tetragonal NaSr2Y2Ge2O8(AsO4) (space group I4_1/acd, tetragonal) by HSE06 → calculated VBM–CBM gap 4.96 eV
tetragonal SrBi2O2F4 (space group I4/mmm, tetragonal) by HSE06 → calculated VBM–CBM gap 4.17 eV
triclinic Na2Si4O9 (space group P-1, triclinic) by r2SCAN+rVV10 → calculated VBM–CBM gap 5.18 eV
orthorhombic potassium molybdenum oxide K2Mo3O10 (space group Pnma, orthorhombic) by HSE06 → calculated VBM–CBM gap 4.29 eV
tetragonal Cs4Ta2Ni3Zn2As7 (space group P-4m2, tetragonal) by r2SCAN+rVV10 → calculated VBM–CBM gap 0.00 eV
tetragonal indium oxide InO (space group I4/mmm, tetragonal) by rev-vdW-DF2 → calculated VBM–CBM gap 0.46 eV
orthorhombic Sc-Pt-In compound ScPt4In (space group Amm2, orthorhombic) by r²SCAN → calculated VBM–CBM gap 0.00 eV
Mg7Sc14Ti2Te28Se4 (space group Cm) by HSE06 → calculated VBM–CBM gap 0.98 eV